First-principles data

Within G0W0 from r²SCAN, MgTeCl6 (P-31c) is found to have a calculated G0W0 band gap to which the spectrum is shifted of 4.82 eV and a calculated G₀W₀ quasiparticle band gap of 4.82 eV.